First-principles data

RhRu5, thin film exposing the (100) face, t_film ≈ 12 Å, surface ∥ parent {10-11}_hex, Ni replacing the outermost Ru by PBEsol → density of states within about 0.2 eV of the Fermi level 1.202 states/eV per atom
Nb2CN (space group P3m1, trigonal), (11-20) slab, d_slab = 7.7 Å by HSE06 → density of states within about 0.2 eV of the Fermi level 0.334 states/eV per atom
ScY2Ge2 (space group P4/mbm, tetragonal) by r²SCAN+SOC → density of states within about 0.2 eV of the Fermi level 0.750 states/eV per atom
YLa2Mg (space group C2/m, monoclinic) by r²SCAN+SOC → density of states within about 0.2 eV of the Fermi level 1.182 states/eV per atom
GaTi4C2Se (space group P-6m2, hexagonal), (11-20) slab, d_slab = 6.3 Å by PBEsol → density of states within about 0.2 eV of the Fermi level 0.609 states/eV per atom
Nb3Ta5 (space group P4/mmm, tetragonal), (110) slab, d_slab = 4.6 Å by PBEsol (remark: doubtful) → density of states within about 0.2 eV of the Fermi level 1.247 states/eV per atom
Zn3Au2Sc2, thin film exposing the (100) face, thickness ≈ 9 Å, indices referred to the ordered cell by HSE06 → density of states within about 0.2 eV of the Fermi level 0.476 states/eV per atom
ZrYGe (space group I4/mmm, tetragonal), (100) slab, d_slab = 8.2 Å by HSE06 → density of states within about 0.2 eV of the Fermi level 0.895 states/eV per atom
Ga2Mn2Si (space group P-3m1, trigonal) by vdW-DF-cx → density of states within about 0.2 eV of the Fermi level 0.632 states/eV per atom, spin polarisation near the Fermi level 20.74 %, largest spin moment on one atom 2.007 μB
Mg4La5Al (space group P4/mmm), (110) surface, 8.2 Å film by BLYP → density of states within about 0.2 eV of the Fermi level 1.008 states/eV per atom
Pd7ScGe2 (space group I4/mmm, tetragonal) by r²SCAN+SOC → density of states within about 0.2 eV of the Fermi level 0.317 states/eV per atom
Al4Ni2IrRu (space group R-3m, rhombohedral), (11-20) slab, d_slab = 8.3 Å by r2SCAN → density of states within about 0.2 eV of the Fermi level 0.432 states/eV per atom
ZnCu2Zr (space group Fm-3m, cubic), (110) slab, d_slab = 6.5 Å by r2SCAN → density of states within about 0.2 eV of the Fermi level 0.649 states/eV per atom
Fe2La3B2N3 (space group I4/mmm, tetragonal), (100) slab, d_slab = 5.5 Å by r²SCAN+rVV10 → density of states within about 0.2 eV of the Fermi level 0.356 states/eV per atom, spin polarisation near the Fermi level 5.60 %, largest spin moment on one atom 2.763 μB
Mn3Ru2CoAs3 (space group Amm2) by r2SCAN → density of states within about 0.2 eV of the Fermi level 0.418 states/eV per atom, spin polarisation near the Fermi level -34.51 %, largest spin moment on one atom 3.901 μB
Nb2MoCo (space group P4/mmm) by r2SCAN → density of states within about 0.2 eV of the Fermi level 0.543 states/eV per atom, mean Fermi velocity 4.122 10⁵ m/s, spin polarisation near the Fermi level 51.49 %, largest spin moment on one atom 1.520 μB
PdSrBa2 (space group Immm, orthorhombic) by LDA (VWN) → density of states within about 0.2 eV of the Fermi level 0.645 states/eV per atom
PtTi2Si2 (space group P4/mbm, tetragonal) by MGGAC → density of states within about 0.2 eV of the Fermi level 0.581 states/eV per atom
InNiPdY, thin film exposing the (110) face, approximately 9 Å thick, with Sn on the outermost In sites by PBEsol → density of states within about 0.2 eV of the Fermi level 0.632 states/eV per atom
WGe2, thin film exposing the (101) face, approximately 12 Å thick, with As on the outermost Ge sites by LDA → density of states within about 0.2 eV of the Fermi level 0.326 states/eV per atom
ZrScGe (space group P4/nmm, tetragonal), (001) slab, d_slab = 22.5 Å by r²SCAN+rVV10 → density of states within about 0.2 eV of the Fermi level 0.584 states/eV per atom
Au2Pt3, thin film exposing the (0001) face, around 12 Å thick, {111} surface in the parent cubic setting by HSEsol → density of states within about 0.2 eV of the Fermi level 0.395 states/eV per atom
Ni5ZrB2 (space group Immm, orthorhombic), (100) slab, d_slab = 8.4 Å by r2SCAN → density of states within about 0.2 eV of the Fermi level 0.490 states/eV per atom
GaAu2Zr (space group Fm-3m, cubic), (110) slab, d_slab = 7.0 Å by r²SCAN+SOC (remark: doubtful) → density of states within about 0.2 eV of the Fermi level 0.625 states/eV per atom
CoCaSb2 (space group P4/nmm, tetragonal) by r2SCAN → density of states within about 0.2 eV of the Fermi level 0.475 states/eV per atom, spin polarisation near the Fermi level 1.30 %, largest spin moment on one atom 1.036 μB
AlTi2C (space group R3m, rhombohedral), (11-20) slab, d_slab = 4.5 Å by HISS → density of states within about 0.2 eV of the Fermi level 0.402 states/eV per atom
VCoNi2Si5 (space group Imm2), (010) surface, 5.7 Å film by HSE06 → density of states within about 0.2 eV of the Fermi level 0.324 states/eV per atom
SnGe3 (space group R-3, rhombohedral) by HISS → density of states within about 0.2 eV of the Fermi level 0.138 states/eV per atom
AlIrMo, thin film exposing the (001) face, ~11 Å slab cut parallel to the {10-10} planes of the hexagonal parent structure by PBEsol → density of states within about 0.2 eV of the Fermi level 0.548 states/eV per atom
V2S (space group P4/nmm, tetragonal), freestanding sheet, 1 monolayer by r²SCAN+D3(BJ) → density of states within about 0.2 eV of the Fermi level 0.780 states/eV per atom
YGe3 (space group Cmcm, orthorhombic) by r2SCAN → density of states within about 0.2 eV of the Fermi level 0.292 states/eV per atom
Mo5Nb4Ti (space group P4/mmm, tetragonal), (110) slab, d_slab = 9.0 Å by BEEF-vdW → density of states within about 0.2 eV of the Fermi level 0.999 states/eV per atom